First-principles data

With Hartree-Fock, we obtain for Br5ClCs2Sn2 (Pmc21, no. 26) (remark: doubtful: the cell and its end members may not have kept one structure) an alloy formation enthalpy from the Pnma parent compounds CsSnBr3 and CsSnCl3 of 6.783 meV/atom.